* Mg5CoO6 (C2/m): r²SCAN+U O a-axis RMS displacement at 298 K 0.064 angstrom, O rms displacement from equilibrium along b, ⟨u_b²⟩^(1/2), at 298 K 0.064 angstrom, u_rms,∥c(O, 298 K) 0.064 angstrom
* TiCrP (P-62m): r²SCAN u_rms,∥c(Ti, 298 K) 0.059 angstrom, 298 K rms displacement ⟨u_⊥c²⟩^(1/2) of titanium atoms 0.063 angstrom, u_rms,∥c(Cr, 298 K) 0.062 angstrom, 298 K rms displacement ⟨u_⊥c²⟩^(1/2) of chromium atoms 0.052 angstrom, u_rms,∥c(P, 298 K) 0.057 angstrom, 298 K rms displacement ⟨u_⊥c²⟩^(1/2) of phosphorus atoms 0.059 angstrom
* SrBiCuOSe2 (P21/m): r²SCAN Se a-axis RMS displacement at 298 K 0.101 angstrom, Se rms displacement from equilibrium along b, ⟨u_b²⟩^(1/2), at 298 K 0.097 angstrom, u_rms,∥c(Se, 298 K) 0.112 angstrom
* Cs6InAs3 (P2_1/m): r²SCAN+rVV10 As a-axis RMS displacement at 298 K 0.142 angstrom, As rms displacement from equilibrium along b, ⟨u_b²⟩^(1/2), at 298 K 0.173 angstrom, u_rms,∥c(As, 298 K) 0.138 angstrom
* Na2SrV4O12 (P4/nbm): r²SCAN u_rms,∥c(Na, 298 K) 0.140 angstrom, 298 K rms displacement ⟨u_⊥c²⟩^(1/2) of sodium atoms 0.144 angstrom, u_rms,∥c(Sr, 298 K) 0.100 angstrom, 298 K rms displacement ⟨u_⊥c²⟩^(1/2) of strontium atoms 0.088 angstrom, u_rms,∥c(V, 298 K) 0.093 angstrom, 298 K rms displacement ⟨u_⊥c²⟩^(1/2) of vanadium atoms 0.087 angstrom
* maricite-type NaFePO4: r²SCAN+U P a-axis RMS displacement at 298 K 0.069 angstrom, P rms displacement from equilibrium along b, ⟨u_b²⟩^(1/2), at 298 K 0.071 angstrom, u_rms,∥c(P, 298 K) 0.066 angstrom, O a-axis RMS displacement at 298 K 0.092 angstrom, O rms displacement from equilibrium along b, ⟨u_b²⟩^(1/2), at 298 K 0.093 angstrom, u_rms,∥c(O, 298 K) 0.085 angstrom
* NaHoSe2 (R-3m): r²SCAN+rVV10 u_rms,∥c(Na, 298 K) 0.125 angstrom, 298 K rms displacement ⟨u_⊥c²⟩^(1/2) of sodium atoms 0.137 angstrom, u_rms,∥c(Ho, 298 K) 0.102 angstrom, 298 K rms displacement ⟨u_⊥c²⟩^(1/2) of holmium atoms 0.084 angstrom, u_rms,∥c(Se, 298 K) 0.094 angstrom, 298 K rms displacement ⟨u_⊥c²⟩^(1/2) of selenium atoms 0.090 angstrom
* C6H10EuN3O11P2 (C2/c): r²SCAN+rVV10 Eu a-axis RMS displacement at 298 K 0.091 angstrom, Eu rms displacement from equilibrium along b, ⟨u_b²⟩^(1/2), at 298 K 0.112 angstrom, u_rms,∥c(Eu, 298 K) 0.082 angstrom, C a-axis RMS displacement at 298 K 0.123 angstrom, C rms displacement from equilibrium along b, ⟨u_b²⟩^(1/2), at 298 K 0.149 angstrom, u_rms,∥c(C, 298 K) 0.106 angstrom
* Ba2Cu3O4F2 (I4/mmm): r²SCAN u_rms,∥c(F, 298 K) 0.148 angstrom, 298 K rms displacement ⟨u_⊥c²⟩^(1/2) of fluorine atoms 0.147 angstrom
* YPaS4 (C2/m): r²SCAN+rVV10 S a-axis RMS displacement at 298 K 0.116 angstrom, S rms displacement from equilibrium along b, ⟨u_b²⟩^(1/2), at 298 K 0.103 angstrom, u_rms,∥c(S, 298 K) 0.113 angstrom
* monoclinic Gd2MoO6: r²SCAN O a-axis RMS displacement at 298 K 0.088 angstrom, O rms displacement from equilibrium along b, ⟨u_b²⟩^(1/2), at 298 K 0.088 angstrom, u_rms,∥c(O, 298 K) 0.089 angstrom
* PbMn(SO4)2 (P4_32_12): r²SCAN+U u_rms,∥c(O, 298 K) 0.134 angstrom, 298 K rms displacement ⟨u_⊥c²⟩^(1/2) of oxygen atoms 0.131 angstrom
* 6H-perovskite Ba3FeIr2O9: r²SCAN+U u_rms,∥c(Ba, 298 K) 0.088 angstrom, 298 K rms displacement ⟨u_⊥c²⟩^(1/2) of barium atoms 0.080 angstrom, u_rms,∥c(Fe, 298 K) 0.069 angstrom, 298 K rms displacement ⟨u_⊥c²⟩^(1/2) of iron atoms 0.069 angstrom, u_rms,∥c(Ir, 298 K) 0.056 angstrom, 298 K rms displacement ⟨u_⊥c²⟩^(1/2) of iridium atoms 0.057 angstrom
* DyAgTe2 (P-42_1m): r²SCAN+rVV10 u_rms,∥c(Ag, 298 K) 0.160 angstrom, 298 K rms displacement ⟨u_⊥c²⟩^(1/2) of silver atoms 0.157 angstrom, u_rms,∥c(Dy, 298 K) 0.106 angstrom, 298 K rms displacement ⟨u_⊥c²⟩^(1/2) of dysprosium atoms 0.107 angstrom, u_rms,∥c(Te, 298 K) 0.108 angstrom, 298 K rms displacement ⟨u_⊥c²⟩^(1/2) of tellurium atoms 0.109 angstrom
* CH5FO4PSc (P212121): r²SCAN+rVV10 O a-axis RMS displacement at 298 K 0.139 angstrom, O rms displacement from equilibrium along b, ⟨u_b²⟩^(1/2), at 298 K 0.129 angstrom, u_rms,∥c(O, 298 K) 0.123 angstrom, F a-axis RMS displacement at 298 K 0.083 angstrom, F rms displacement from equilibrium along b, ⟨u_b²⟩^(1/2), at 298 K 0.148 angstrom, u_rms,∥c(F, 298 K) 0.120 angstrom
* Mn2Pd3O8 (C2/m): r²SCAN+U Mn a-axis RMS displacement at 298 K 0.082 angstrom, Mn rms displacement from equilibrium along b, ⟨u_b²⟩^(1/2), at 298 K 0.077 angstrom, u_rms,∥c(Mn, 298 K) 0.090 angstrom, Pd a-axis RMS displacement at 298 K 0.073 angstrom, Pd rms displacement from equilibrium along b, ⟨u_b²⟩^(1/2), at 298 K 0.059 angstrom, u_rms,∥c(Pd, 298 K) 0.063 angstrom